Ga2AlAs3 (space group Imm2), (010) surface, 6.1 Å film
functional: DFT-PBE
conduction band minimum below the vacuum level: 4.85 eV

(001)-oriented AlLiO2 surface (space group P41212, tetragonal), 4.7 Å film
functional: DFT (LDA)
conduction band minimum below the vacuum level: 2.90 eV

α-HgI2 (space group P42/nmc, tetragonal), two-dimensional crystal, 3 layers
functional: r2SCAN+D3(BJ)
conduction band minimum below the vacuum level: 4.56 eV

(100)-oriented Zn5S2Se2Te surface (space group Imm2, orthorhombic), 6.0 Å film
functional: DFT-PBE
conduction band minimum below the vacuum level: 3.24 eV

PtSnSSe3 (space group Pm, monoclinic), two-dimensional crystal, 1 layer
functional: DFT-HSE06
remark: doubtful
conduction band minimum below the vacuum level: 4.40 eV

(10-10)-oriented AgCl surface (space group P63mc, hexagonal), 7.3 Å film
functional: RPBE+D3
conduction band minimum below the vacuum level: 4.52 eV
experimental value: AgCl (Fm-3m): electron affinity = 3 eV

In3Al2GaS6, sheet
functional: DFT-PBEsol
remark: doubtful
conduction band minimum below the vacuum level: 4.61 eV

(11-20)-oriented ordered GaP0.5As0.5 surface (space group P3m1, trigonal), 5.9 Å film
functional: DFT-PBEsol
conduction band minimum below the vacuum level: 4.61 eV